DFT (PBEsol) run on Zr5CoSb3 [P63/mcm], (0001) surface, no spin finished: E_vac − EF = 3.42 eV
r2SCAN meta-GGA run on Nb3CuB3 [Cmcm], (001) surface finished: E_vac − EF = 4.29 eV
r2SCAN meta-GGA run on PdLi2Si [P4_2/mmc], (101)-oriented surface finished: E_vac − EF = 2.71 eV
r2SCAN meta-GGA run on WTaSi4 [P4/nmm], (110)-oriented surface finished: E_vac − EF = 4.15 eV
r2SCAN meta-GGA run on Cr9C7N2 [Immm], (130)-oriented surface finished: E_vac − EF = 4.30 eV
r2SCAN meta-GGA run on TiV2W [Fm-3m], (331) surface finished: E_vac − EF = 4.02 eV
r2SCAN meta-GGA run on Bi4Ba3O12 [Im-3m], (211)-oriented surface finished: E_vac − EF = 4.64 eV
DFT (PBEsol) run on PbDy3B [Pm-3m], (110)-oriented surface finished: E_vac − EF = 2.55 eV
r²SCAN+rVV10 run on Bi2InRh3 [P-6m2], (0001)-oriented surface finished: E_vac − EF = 4.24 eV
r2SCAN meta-GGA run on BeLaSi [P6_3/mmc], (10-11)-oriented surface finished: E_vac − EF = 2.95 eV
r2SCAN meta-GGA run on Nb2BaNaO6 [Fm-3m], (211)-oriented surface finished: E_vac − EF = 2.88 eV
r²SCAN+rVV10 run on Rb3O [P6_3/mcm], (21-30)-oriented surface finished: E_vac − EF = 1.89 eV
r2SCAN meta-GGA run on BiSn2Rh3 [P-62m], (0001)-oriented surface finished: E_vac − EF = 4.47 eV
r2SCAN meta-GGA run on Fe3Pd [Fm-3m], (311) surface finished: E_vac − EF = 4.06 eV
r2SCAN meta-GGA run on Nb6Zr [R-3], (12-32)-oriented surface finished: E_vac − EF = 3.64 eV
DFT (PBEsol) run on Zr2N [P4_2/mnm], (211)-oriented surface finished: E_vac − EF = 3.22 eV
r2SCAN meta-GGA run on Cu2SrSi [R-3m], (0001)-oriented surface finished: E_vac − EF = 2.70 eV
r2SCAN meta-GGA run on TiHfN [Cmmm], (021)-oriented surface finished: E_vac − EF = 4.08 eV
r2SCAN meta-GGA run on Lu3As2Se [Immm], (103)-oriented surface finished: E_vac − EF = 2.97 eV
DFT (PBEsol) run on Rb3Zn4As4Br [P4/mmm], (104) surface finished: E_vac − EF = 3.92 eV
r2SCAN meta-GGA run on SnPd2Ca2 [C2/c], (11-3)-oriented surface finished: E_vac − EF = 3.45 eV
r2SCAN meta-GGA run on CoGe2 [Cmce], (201)-oriented surface, spin polarization neglected finished: E_vac − EF = 4.77 eV
r2SCAN meta-GGA run on WNiB2 [C2/m], (11-2) surface, no spin finished: E_vac − EF = 4.82 eV
r2SCAN meta-GGA run on GaPd2Li [P4/mmm], (112)-oriented surface finished: E_vac − EF = 3.96 eV